Simulation summary

| Formula | System | Functional | Remark | Result |
|---|---|---|---|---|
| gallium zinc oxide (amorphous, 1 Ga per 5 Zn) | H atom (of a hydroxyl; nearest O at 0.973 and 2.40 Å; its O has Zn at 2.02 Å (which has 4 O), Zn at 2.08 Å (4 O), Zn at 2.15 Å (4 O)) at interstitial H (charge -1; as a hydroxyl; nearest metals Zn at 2.4 Å, Zn at 2.4 Å, Zn at 2.4 Å, Ga at 2.9 Å and Zn at 2.9 Å) | DFT (r2SCAN) | such values missed their lab check, which had only other elements; a learned potential made the glass; metals trap two of the electrons, and in HSE06 such forms are almost never as stable as charge +1 | ²H quadrupole coupling constant C_Q 0.278 MHz; η (EFG) 0.01 |
| an isolated pair of neutral Ca and Zr atoms | lowest electronic state found, head-on collision, by centre-of-mass energy | scalar-relativistic r²SCAN | not checked against measurements; r2SCAN's free Zr atom has a configuration that isn't the lowest in CCSD(T) | minimum internuclear distance at a collision energy of 1 eV 2.081 Å; minimum internuclear distance at a collision energy of 3 eV 1.891 Å; minimum internuclear distance at a collision energy of 10 eV 1.621 Å; minimum internuclear distance at a collision energy of 30 eV 1.359 Å; minimum internuclear distance at a collision energy of 100 eV 1.063 Å |